Formula, System, Functional, Remark, Electronic energy of the first intermediate relative to the separated reactants (with the bond whole and a new group other than water on the metal) [kJ/mol], Electronic energy of the second transition state relative to the separated reactants (2 H transfers) [kJ/mol], Electronic energy of the second intermediate relative to the separated reactants (with the bond whole and a new group other than water on the metal) [kJ/mol], Electronic energy of the third transition state relative to the separated reactants (Zr-O breaks) [kJ/mol]
H3O⁺-assisted cleavage of the Zr–O bond by HF in water for the Zr(OH)3-OZr(OH)3 cluster model of ZrO2, "3 more waters included explicitly, 1 mol dm⁻³ etchant with its components already associated, metal first takes up the new ligand", ωB97M-V/SMD//B3LYP-D4, "this method missed its lab check; includes the metal's uptake of water; the metal may hold too few waters; forms with a further bridge, which can be much lower, were left out", -264.0, -208.7, -264.2, -205.3